DFT results

1. Sc₂GaTe (Cmcm): DFT-r2SCAN bulk modulus 68 GPa
2. GaSb2Te4 (R-3m): r2SCAN+rVV10 mean atomic volume 30.3 Å^3/atom
3. CdSnF₆ (R-3): DD-RSH-CAM with spin-orbit coupling calculated excess of the smallest direct bandgap over the fundamental bandgap at the DD-RSH-CAM level 0.00 eV
4. ScZr₄Te₈ (R-3m): DFT-r2SCAN mean atomic volume 29.9 Å^3/atom
5. Cs₂Sr(CO₃)₂ (R-3m), element: C, hole: whole: r2SCAN, with a whole hole first inflection point of the C K-edge with a full core hole 289.0 eV, C K-edge first-peak energy with a full core hole 289.4 eV, absorption cross-section at the first C K-edge peak with a full core hole 9.453 Mb, position of the carbon K-edge absorption maximum in the full core-hole (FCH) approximation 289.4 eV
6. DyRhSi (Pnma): DFT-r2SCAN D_calc 9.10 g/cm3, formation energy ΔEcp relative to the most competing phases -9 meV atom⁻¹, electronic DOS g(EF) 0.43 per eV per atom
7. Bi₆TaO₁₂ (R-3): r2SCAN+rVV10 bulk modulus 91 GPa
8. CaGa₂P₂ (P6₃/mmc): rev-vdW-DF2 D_calc 3.81 g/cm3, formation energy ΔEcp relative to the most competing phases -43 meV atom⁻¹; vs measured: density = 3.853 g/cm³ (hexagonal, single crystal, 200 K, X-ray density)
9. Co₂Ga₂Ge (P-3m1): r2SCAN+rVV10, from the Fermi surface directionally averaged Drude plasma energy 4.75 eV
10. kyawthuite (BiSbO4) (C2/c): HSE06+D3 calculated Eg (direct) 4.77 eV, D_calc 8.64 g/cm3, formation energy ΔEcp relative to the most competing phases -83 meV atom⁻¹
11. Li₂SiSe₃ (Cmc2₁): r2SCAN+D4 elastic shear modulus 15 GPa, Young's modulus 39 GPa
12. Nb₃Au (Pm-3n): DFT-r2SCAN D_calc 11.12 g/cm3, formation energy ΔEcp relative to the most competing phases 5 meV atom⁻¹, cohesive energy of the solid 5.81 eV per atom, electronic DOS g(EF) 1.39 per eV per atom